Calculated properties

r2SCAN predicts that LiPbCl3 (space group R3c) has a K0 of 21 GPa.

r2SCAN predicts that Pd5In2Al (space group Pbam) has a K0 of 152 GPa.

r2SCAN+rVV10 predicts that cotunnite-type calcium dihydride (space group Pnma) has a K0 of 50 GPa.

PBEsol gives Sr3Ta2O7 (space group I4/mmm) a K0 of 163 GPa.